Calculated properties

Compound & Symmetry & Functional & Result \\
\hline
LaScRh & P4/nmm & r²SCAN & EFG V$_{zz}$ (La) 13.4 ×10²¹ V/m²; η$_{Q}$(La) 0.00; La NQCC (absolute value) 66.6 MHz; highest pure quadrupole resonance frequency of lanthanum 14.3 MHz; EFG V$_{zz}$ (Sc) 2.04 ×10²¹ V/m²; η$_{Q}$(Sc) 0.00 \\
La$_{2}$Ir$_{4}$Sn$_{3}$Sb & P$\bar{4}$m2 & r²SCAN & EFG V$_{zz}$ (La) 4.57 ×10²¹ V/m²; η$_{Q}$(La) 0.45; La NQCC (absolute value) 22.8 MHz; highest pure quadrupole resonance frequency of lanthanum 4.78 MHz; EFG V$_{zz}$ (Sb) -9.71 ×10²¹ V/m²; η$_{Q}$(Sb) 0.00 \\
Ta$_{4}$NbMn & P4/mmm & r²SCAN & EFG V$_{zz}$ (Nb) 3.40 ×10²¹ V/m²; η$_{Q}$(Nb) 0.00; Nb NQCC (absolute value) 26.3 MHz; highest pure quadrupole resonance frequency of niobium 4.38 MHz; EFG V$_{zz}$ (Mn) -3.02 ×10²¹ V/m²; η$_{Q}$(Mn) 0.00 \\
Y$_{6}$Te$_{5}$Se & C2/m & r2SCAN+rVV10 & EFG V$_{zz}$ (Se) 0.96 ×10²¹ V/m²; η$_{Q}$(Se) 0.27 \\
ScTi$_{3}$Sn$_{2}$N$_{2}$ & P3m1 & r²SCAN & EFG V$_{zz}$ (Sc) 1.38 ×10²¹ V/m²; η$_{Q}$(Sc) 0.00; Sc NQCC (absolute value) 7.32 MHz; highest pure quadrupole resonance frequency of scandium 1.57 MHz \\
Cs$_{3}$ScPo$_{3}$ & C2/m & r2SCAN+rVV10 & EFG V$_{zz}$ (Sc) 2.38 ×10²¹ V/m²; η$_{Q}$(Sc) 0.01; Sc NQCC (absolute value) 12.7 MHz; highest pure quadrupole resonance frequency of scandium 2.71 MHz \\
Ag$_{6}$InGa$_{2}$ & P$\bar{1}$ & r²SCAN & EFG V$_{zz}$ (In) 13.7 ×10²¹ V/m²; η$_{Q}$(In) 0.29; In NQCC (absolute value) 257 MHz; highest pure quadrupole resonance frequency of indium 42.5 MHz; EFG V$_{zz}$ (Ga) 4.61 ×10²¹ V/m²; η$_{Q}$(Ga) 0.85 \\
CaMg$_{6}$Al & Amm2 & r²SCAN & EFG V$_{zz}$ (Ca) 1.51 ×10²¹ V/m²; η$_{Q}$(Ca) 0.48; Ca NQCC (absolute value) 1.49 MHz; highest pure quadrupole resonance frequency of calcium 0.312 MHz; EFG V$_{zz}$ (Al) -1.95 ×10²¹ V/m²; η$_{Q}$(Al) 0.51 \\
lead copper vanadate hydroxide (PbCuVO$_{4}$(OH)) & Pnma & r2SCAN+U & EFG V$_{zz}$ (V) 0.59 ×10²¹ V/m²; η$_{Q}$(V) 0.38; V NQCC (absolute value) 0.739 MHz; highest pure quadrupole resonance frequency of vanadium 0.156 MHz; EFG V$_{zz}$ (H) 3.29 ×10²¹ V/m²; η$_{Q}$(H) 0.01 \\
TaMnB$_{2}$ & Pnma & r²SCAN & EFG V$_{zz}$ (Ta) 13.8 ×10²¹ V/m²; η$_{Q}$(Ta) 0.30; Ta NQCC (absolute value) 1061 MHz; highest pure quadrupole resonance frequency of tantalum 225 MHz; EFG V$_{zz}$ (Mn) -2.74 ×10²¹ V/m²; η$_{Q}$(Mn) 0.70 \\
eta-Zr$_{4}$Pd$_{2}$O & - & r²SCAN & EFG V$_{zz}$ (O) 0.61 ×10²¹ V/m²; η$_{Q}$(O) 0.00; O NQCC (absolute value) 0.379 MHz; highest pure quadrupole resonance frequency of oxygen 0.114 MHz \\
NiSi$_{3}$P$_{4}$ & I$\bar{4}$2m & r²SCAN & EFG V$_{zz}$ (Ni) -0.32 ×10²¹ V/m²; η$_{Q}$(Ni) 0.00; Ni NQCC (absolute value) 1.27 MHz; highest pure quadrupole resonance frequency of nickel 0.633 MHz; EFG V$_{zz}$ (P) -6.75 ×10²¹ V/m²; η$_{Q}$(P) 0.10 \\
Ti$_{4}$VO$_{8}$ & P1 & r2SCAN+U & EFG V$_{zz}$ (V) -2.98 ×10²¹ V/m²; η$_{Q}$(V) 0.14; V NQCC (absolute value) 3.75 MHz; highest pure quadrupole resonance frequency of vanadium 0.802 MHz \\
Cs$_{8}$Sb$_{2}$S & Immm & r2SCAN+rVV10 & EFG V$_{zz}$ (Sb) -5.13 ×10²¹ V/m²; η$_{Q}$(Sb) 0.89; Sb NQCC (absolute value) 67.3 MHz; highest pure quadrupole resonance frequency of antimony 18.1 MHz; EFG V$_{zz}$ (S) 3.23 ×10²¹ V/m²; η$_{Q}$(S) 0.18 \\
ordered CaPt$_{3}$As$_{0.5}$P$_{0.5}$ & Pmmn & r²SCAN & EFG V$_{zz}$ (Ca) 0.52 ×10²¹ V/m²; η$_{Q}$(Ca) 0.07; Ca NQCC (absolute value) 0.514 MHz; highest pure quadrupole resonance frequency of calcium 0.110 MHz; EFG V$_{zz}$ (As) -3.81 ×10²¹ V/m²; η$_{Q}$(As) 0.68 \\
CuCrTe$_{4}$ & C2/m & r2SCAN+rVV10 & EFG V$_{zz}$ (Cu) -4.47 ×10²¹ V/m²; η$_{Q}$(Cu) 0.10; Cu NQCC (absolute value) 23.8 MHz; highest pure quadrupole resonance frequency of copper 11.9 MHz; EFG V$_{zz}$ (Cr) 1.43 ×10²¹ V/m²; η$_{Q}$(Cr) 0.15 \\